DFT results

## Ga8NAs7 [R3]
r2SCAN meta-GGA results
a-axis length: 9.578 Å
unit cell dimension c: 11.83 Å